Task: estimate the PBEsol result for KSc3Bi2Te2 (space group R-3m).
Answer: phonon-limited resistivity along the most conductive direction at 300 K 37.39 μΩ·cm, resistivity anisotropy ρ_max/ρ_min 5.46, phonon-limited electrical resistivity at 77 K from the Ziman formula 8.42 μΩ·cm, temperature coefficient of resistivity (TCR) due to electron-phonon scattering at 300 K 0.36 % per K, electron momentum relaxation time at 300 K (Drude model) 27.4 fs and Drude plasma frequency ω_p from PBEsol 1.86 eV